Calculated properties

[r2SCAN+rVV10] unsupported slab model of β-Ga2O3(-201) built from 6 cation layers of the C2/m crystal, indexed on a 12.2 × 3.0 × 5.8 Å cell, 2×1 cell, with 2 × (O replaced by 2 F) on each face per 45 Å² cell (remark: not checked against measurements; the k-mesh can miss a band edge): bulk-referenced electron affinity (average of the two surfaces) = 5.57 eV
[r2SCAN-D4/SMD//B3LYP-D4 with no outer waters] the aqueous equilibrium [YF(H2O)7]²⁺ + F⁻ ⇌ [YF2(H2O)6]⁺ + H2O (remark: the same calculation in ωB97M-V/SMD missed its lab check; the method's mean absolute error on like measurements is 8.8 log units): log10 of the association constant at 25 °C = 16.8
[r2SCAN + one-dimensional multiphonon theory with HSE06 coupling] diamond cubic Si in Fd-3m, Mg on Si's site, net spin 1 μB at charge -1 and 0 μB at charge -2 (remark: the carrier changes its orbital on the way; from an extrapolated curve; other routes probably dominate; such values missed their lab check badly, and real capture can be far faster): σp (direct multiphonon, 300 K, q = -2) = 3.1e-23 cm²
[harmonic transition-state theory on optB88-vdW//rev-vdW-DF2] reaction Cu(hfac)(cod)* → Cu(CF3C(O)CC(CF3)O)(cod)* + H* on Cu(111), cod: 1,5-cyclooctadiene, hfac: hexafluoroacetylacetonate (remark: the same calculation in rev-vdW-DF2 missed its lab check on barriers; only an estimate, as no saddle converged): 200 °C forward rate constant, log10(k/s⁻¹) = 1.2, 300 °C forward rate constant, log10(k/s⁻¹) = 3.3, 400 °C forward rate constant, log10(k/s⁻¹) = 4.7, log10 of the reverse reaction rate per site in s⁻¹ at unit coverages and 300 °C = 6.1, reactive sticking coefficient at 300 °C (log10) = -3.2
[DFT-PBEsol] HfO2 in the polar orthorhombic phase (space group Pca2_1, No. 29) with uncompensated V_O on 1.56% of O sites, Hf32O63 cell at zero stress, coherent polarization reversal in which polar layers become spacers and vice versa (remark: not checked against measurements): energy difference between the reversed and initial states at fixed dopant positions = 7.7 meV per formula unit, Ps along c (ΔP/2) = 55.0 μC/cm²
[DFT (r2SCAN)] heavily doped GaAs (F-43m) with 1.56% substitution of Ga by Zn ([Zn] = 3.4×10²⁰ cm⁻³), periodically doped with neutral impurities, r2SCAN cell parameters from before doping, excluding SOC (remark: not checked against measurements): penetration of the Fermi level into the valence band = 0.141 eV, E_CBM − EF = 1.050 eV
[r2SCAN+rVV10] H-terminated Ge(100)-(2×1) (one H per dimer atom), etch step (*Ge)GeF3 + HF(g) + H2O(g) → *GeH + GeF4(g) + H2O(g) (HF breaking the last Ge-Ge back bond, with H2O as the proton's relay; once the site has reacted with 2 HF), cell area 1.28 nm² (remark: its k-points omit Γ, so the gap may be too wide; may include the relief of strain in an etched pit): highest occupied energy level of the slab relative to vacuum after the reaction step and removal of any gaseous product = -4.94 eV, slab LUMO energy vs. vacuum after reaction, with any gas-phase product removed = -3.44 eV
[optB88-vdW//rev-vdW-DF2] rutile-type cobalt(II) fluoride (remark: not checked against measurements; open d shells are described poorly without a U): ΔHf = -1.9 eV per atom [measured: formation enthalpy -666 kJ/mol (tetragonal)]
[a collision-limit estimate on ωB97M-V//PBE0-D3(BJ)] gas-phase reaction Sb(iBu)Cl2 → SbCl2 + iBu (remark: not checked against measurements): log10 of the upper limit to the high-pressure-limit rate constant (s⁻¹) at 200 °C = -6.6, log10 of the upper limit to the high-pressure-limit rate constant (s⁻¹) at 300 °C = -1.9, log10 of the upper limit to the high-pressure-limit rate constant (s⁻¹) at 400 °C = 1.3
[r2SCAN+rVV10] phosphosilicate glass (PSG) with P:Si = 1:8 (Si32P4O74 model), reaction Si-O + HBr → Si-Br + H-O of one molecule with one Si-O bond, lowest value found among bonds of this type (remark: this method missed its lab check on reaction energies; the glass is a bond-switching model): reaction energy relative to the gas-phase molecule and the pristine glass (negative = exothermic) = -0.17 eV
[CCSD(T)//ωB97X-D3(BJ)] gaseous TaI4, name: tantalum tetraiodide (remark: not checked against measurements; probably a little low, as the bonds to iodine come out too short): EA_vert = 2.06 eV, anion vertical electron detachment energy (VEDE) = 2.41 eV
[rev-vdW-DF2] the reaction Al(C2H5)F2* → AlF2* + C2H5* on Al-terminated RuAl(100) (remark: this method missed its lab check): Ea from the adsorbed reactant = 1.33 eV, ETS relative to the gas-phase reactant = -1.17 eV
[HSE06 at r2SCAN's lattice] 4H-silicon carbide in P63mc, vanadium atom occupying a Si lattice site paired with a Si-on-C antisite defect, 4H polytype, charge +1, C3v symmetry, atom: the defect's Si, with 3 Si and 1 V as neighbours: highest local vibrational mode (LVM) frequency with only this atom allowed to move = 468 cm^-1
[DFT-PBEsol] CaF2-type cobalt disilicide, C atom occupying a Si lattice site (remark: it may have changed its form; not checked against measurements): ΔEf at -2% biaxial strain in the (001) plane = -197 meV
[scalar-relativistic PBE0] an isolated pair of neutral V and Tc atoms, lowest electronic state found, head-on collision, by centre-of-mass energy (remark: not checked against measurements): minimum internuclear distance at a collision energy of 1000 eV = 0.588 angstrom, minimum internuclear distance at a collision energy of 3000 eV = 0.406 angstrom
[scalar-relativistic Hartree-Fock] isolated neutral N–O diatomic system, head-on approach along the lowest potential curve found, at the stated c.m. energy (remark: not checked against measurements): minimum internuclear distance at a collision energy of 1000 eV = 0.2328 angstrom, minimum internuclear distance at a collision energy of 3000 eV = 0.1282 angstrom
[PBEsol + transition-state theory with r2SCAN vibrations] Re2Al in I4/mmm, V_Re-V_Al divacancy (remark: the same calculation in r2SCAN missed its lab check on diffusion in compounds; a lower path may exist): log10 D_defect (cm²/s) at 300 °C, in-plane (⊥ c) = -21.0
[r2SCAN+rVV10] substrate-free Hf0.5Zr0.5O2 film 8 cation layers thick, cut parallel to the (-101) plane of the monoclinic P21/c crystal, alternating Hf and Zr planes, 5 H2O adsorbed per 35 Å² cell on each surface (remark: not checked against measurements): separation of cation layers 1 and 2 (layer 1 outermost, mean of the two faces) = 1.919 angstrom, separation of cation layers 2 and 3 (layer 1 outermost, mean of the two faces) = 2.016 angstrom, separation of cation layers 3 and 4 (layer 1 outermost, mean of the two faces) = 1.978 angstrom, separation of cation layers 4 and 5 (layer 1 outermost, mean of the two faces) = 1.968 angstrom
[DFT (r2SCAN)] Dy2O3 (dysprosium oxide) in Ia-3, interstitial Zn (remark: the spin is unsure; a lower state may be missing; 4f moments left out): unpaired electron count at charge +2 = 0.0, unpaired electron count at charge 0 = 0.0, unpaired electron count at charge -1 = 1, unpaired electron count at charge -2 = 0.0, m_loc(Zn), q = -1, PAW-sphere projection = 0.16 Bohr magnetons
[a collision-limit estimate on ωB97M-V//PBE0-D3(BJ)] gas-phase reaction AlCl3(NH3) → AlCl3 + NH3 (remark: not checked against measurements): log10 of the upper limit to the high-pressure-limit rate constant (s⁻¹) at 200 °C = 0.2, log10 of the upper limit to the high-pressure-limit rate constant (s⁻¹) at 300 °C = 3.2, log10 of the upper limit to the high-pressure-limit rate constant (s⁻¹) at 400 °C = 5.2
[HSE06 on r2SCAN geometries] amorphous In-Ga-O with In:Ga = 2:1, Ga atom (neighbours O at 1.84, 1.86, 1.88 and 2.19 Å; H at 2.05 Å; nearest metal Ga at 2.88 Å; 1.93 Å from the defect) at an O vacancy holding one H (charge 0; as H on metal; the missing O was bonded to 2 In and 2 Ga; nearest metals Ga at 1.9 Å, Ga at 2.1 Å, In at 2.2 Å, In at 2.6 Å and Ga at 3.4 Å) (remark: a learned potential made the glass; it may ionize in a larger cell; this form is never the stable one in HSE06): atomic s spin population ρs in the PAW sphere = 0.019 electrons, p-orbital spin population in the atom's PAW sphere = 0.022 electrons, d spin density integrated over the atom's PAW sphere = 0.010 electrons
[r2SCAN+rVV10] polar orthorhombic (Pca21) ZrO2 with La on 6.25% of the cation sites and Ta on 6.25% of the cation sites, (001) film at +2% biaxial strain, one quasi-random Zr28La2Ta2O64 cell (remark: not checked against measurements): one third of the trace of the static dielectric tensor at fixed strain = 30.4, κ along the surface normal of the film (static, fixed strain) = 32.3, mean electronic dielectric constant = 5.05, static dielectric constant along the long a axis at fixed strain = 23.5, εb at fixed strain (static) = 35.4, ε33^S (static, polar axis c) = 32.3
[r2SCAN ΔSCF on r2SCAN+rVV10 geometries] bare Ir(111), Ge atom (in GeH; bonded to H, and to 3 Ir of the surface) of reacted GeH4 (split into GeH (on Ir) and 3 × H (on Ir)), coverage 0.98 per nm² (remark: its lab check passed, but had no case like this; a 3p hole stands in for the 3d one; other products may be lower): Ge 3d5/2 core-level binding energy relative to EF (calibrated against one experimental peak) = 29.31 eV
[r2SCAN+rVV10] otherwise bare amorphous InGaZnO4 slab carrying 6.0 adsorbed HBr per nm², 1.16 nm² supercell (remark: a rebuilt layer, which a real surface needn't reach; one patch of a glass that a learned potential made): mean net atomic charge (Bader) before modification, surface Ga that gains 1 added Br neighbors = 1.92 e, q_Ga from Bader analysis, averaged over surface Ga with 1 bonded added Br, after modification = 1.82 e, average initial length of the Ga–O back bonds left unbroken by the modification, for surface Ga atoms that bond to 1 added Br = 1.859 angstrom, avg. Ga-O back bond length, modified surface, intact bonds, surface Ga with 1 added Br = 1.867 angstrom